| Compound | Symmetry | System | Functional | Remark | Result |
|---|---|---|---|---|---|
| AgAlGe₂O₆ | C2/c | T = 300 K | r2SCAN | - | phonon frequency below which 50% of the heat is carried for a grain size of 100 nm 106 cm^-1; phonon frequency below which 90% of the heat is carried for a grain size of 100 nm 321 cm^-1 |
| Au₅O₂Rb₇ | Immm | - | HSE06 | - | ε_inf 4.20; index of refraction (n) 2.05; refractive index anisotropy (Δn) 0.086; reflectivity below the band gap 0.119; electronic polarisability 54.1 Å³ per formula unit |
| platinum dinitride | Pa-3 | - | HSE06 | - | ε_inf 14.6; index of refraction (n) 3.82; refractive index anisotropy (Δn) 0.000; reflectivity below the band gap 0.343; electronic polarisability 5.48 Å³ per formula unit |
| cubic zinc thioindate | Fd-3m | - | r2SCAN | - | F_vib(50 K) 36 meV/atom; F_vib(100 K) 32 meV/atom; F_vib(200 K) 15 meV/atom; F_vib(298 K) -12 meV/atom; F_vib(600 K) -138 meV/atom; F_vib(1000 K) -364 meV/atom |
| BaEr₂NiO₅ | Immm | - | r²SCAN+U | - | F_vib(50 K) 52 meV/atom; F_vib(100 K) 50 meV/atom; F_vib(200 K) 37 meV/atom; F_vib(298 K) 15 meV/atom; F_vib(600 K) -90 meV/atom; F_vib(1000 K) -286 meV/atom |
| AlSb₃Sr₃ | Cmce | - | r²SCAN+rVV10 | - | Sr a-axis RMS displacement at 298 K 0.118 Å; b-axis RMS displacement of Sr at 298 K 0.117 Å; √⟨u_c²⟩ of Sr at 298 K 0.113 Å; Al a-axis RMS displacement at 298 K 0.104 Å; b-axis RMS displacement of Al at 298 K 0.101 Å; √⟨u_c²⟩ of Al at 298 K 0.103 Å |
| NdRbS₂ | R-3m | T = 600 K | r²SCAN+rVV10 | - | 50% thermal conductivity accumulation frequency 53 cm^-1; 90% thermal conductivity accumulation frequency 108 cm^-1 |
| Ge₂MnSe₄ | R-3m | T = 300 K | r²SCAN+rVV10 | metallic, and in good metals electrons carry most of the heat; the lattice part leaves out scattering by electrons, so may be too high | κ_L along a in a single 100 nm grain 4.4 W/m-K; b-axis κ_ph within one 100 nm crystallite 4.4 W/m-K; phonon thermal conductivity in the c direction inside one 100 nm grain 0.48 W/m-K |
| barium metasilicate | P2₁2₁2₁ | - | r2SCAN | - | F_vib(50 K) 77 meV/atom; F_vib(100 K) 74 meV/atom; F_vib(200 K) 62 meV/atom; F_vib(298 K) 42 meV/atom; F_vib(600 K) -50 meV/atom; F_vib(1000 K) -227 meV/atom |
| Na3TiCl6 | P21/c | - | r²SCAN+U and HSE06 | - | strongest IR peak position 293 cm^-1; maximum IR mode intensity 396 km/mol; sum of IR intensities 1956 km/mol; max. polar LO freq. 354 cm^-1 |
| lanthanum(III) formate | R3m | - | r2SCAN | - | elastic modulus c11 120 GPa; elastic modulus c12 63.7 GPa; elastic modulus c13 50.6 GPa; elastic modulus c33 113 GPa; elastic modulus c44 27.4 GPa; elastic modulus c14 -8.9 GPa |
| Cu2In2Se3S | C2 | electrons | HSE06 + spin-orbit coupling | - | thermopower at 900 K for a doping level of 1e+18 cm⁻³ -351 μV K⁻¹; thermopower at 900 K for a doping level of 1e+19 cm⁻³ -177 μV K⁻¹; thermopower at 900 K for a doping level of 1e+20 cm⁻³ -65 μV K⁻¹ |
| AlInMnTe₄ | I-4 | T = 600 K | r²SCAN+rVV10 | - | lattice thermal conductivity along the a axis 1.5 W/m-K; phonon thermal conductivity along b 1.5 W/m-K; phonon thermal conductivity parallel to c 2.0 W/m-K |
| BaIrO₆Rh | P312 | T = 300 K | r2SCAN | - | median v_g of heat-carrying phonons along the κ_max direction 1.8 km/s; median τ of heat-carrying phonons along the κ_max direction 5.3 ps |
| S₆Si₂Sn | C2/c | T = 300 K | r2SCAN | - | lattice thermal conductivity along the a axis 2.9 W/m-K; phonon thermal conductivity along b 2.5 W/m-K; phonon thermal conductivity parallel to c 2.6 W/m-K |
| F₈O₂SrV₂ | C2/m | conduction electrons | HSE06 + spin-orbit coupling | The electrons are so heavy that they may hop rather than move in bands, which the calculation assumes | thermopower at 300 K for a doping level of 1e+18 cm⁻³ -788 μV K⁻¹; thermopower at 300 K for a doping level of 1e+19 cm⁻³ -590 μV K⁻¹; thermopower at 300 K for a doping level of 1e+20 cm⁻³ -392 μV K⁻¹; thermopower at 300 K for a doping level of 1e+21 cm⁻³ -199 μV K⁻¹ |
| copper trifluoride | R-3c | - | r2SCAN | - | calculated electronic band gap 1.83 eV |
| DyO₆RuSr₂ | P2₁/c | T = 600 K | r2SCAN | - | cubic anharmonic force as a percentage of the harmonic force at classical thermal displacements 21; percentage contribution of four-phonon processes to the scattering of heat-carrying phonons 17; coherences' conductivity κ_C as a percentage of total lattice thermal conductivity 31 |
| CdZr₂ | I4/mmm | - | r2SCAN | without LO-TO splitting | highest-frequency Γ mode without LO–TO splitting 173 cm^-1 |
| kieserite-type ZnSeO₄·H₂O | - | - | r2SCAN | - | centroid of the Zn-projected phonon DOS 164 cm^-1; centroid of the H-projected phonon DOS 1697 cm^-1; centroid of the Se-projected phonon DOS 339 cm^-1; centroid of the O-projected phonon DOS 447 cm^-1 |
| ScAlV2O6 | P1 | - | r²SCAN+U | - | F_vib(50 K) 75 meV/atom; F_vib(100 K) 74 meV/atom; F_vib(200 K) 69 meV/atom; F_vib(298 K) 58 meV/atom; F_vib(600 K) -13 meV/atom; F_vib(1000 K) -160 meV/atom |
| Ba₃Mn₂S₇ | I4/mmm | T = 300 K | r2SCAN | - | median mean free path of heat-carrying phonons 4.3 nm; thermal-conductivity-weighted median phonon group velocity 1.9 km/s; κ-weighted median phonon relaxation time 2.5 ps |
| C₄Na₂O₈Sn | C2/c | hole carriers | r²SCAN + spin-orbit coupling | - | thermopower at 300 K for a doping level of 1e+18 cm⁻³ 741 μV K⁻¹; thermopower at 300 K for a doping level of 1e+19 cm⁻³ 542 μV K⁻¹; thermopower at 300 K for a doping level of 1e+20 cm⁻³ 344 μV K⁻¹; thermopower at 300 K for a doping level of 1e+21 cm⁻³ 143 μV K⁻¹ |
| CaHgO₂ | R-3m | conduction electrons | r²SCAN + spin-orbit coupling | - | maximum PF/τ at 300 K 24 ×10¹⁰ W/(m K² s); maximum PF/τ at 600 K 57 ×10¹⁰ W/(m K² s); maximum PF/τ at 900 K 84 ×10¹⁰ W/(m K² s) |